Calculations on CdZn2HgSeTe3 (No. 8) with N12 yield an electron effective mass of 0.04 m_0.

With HISS+SOC, we obtain for LaZn5P (P4/mmm) (on the lattice of LaPd5P) a calculated energy band gap of 0.00 eV.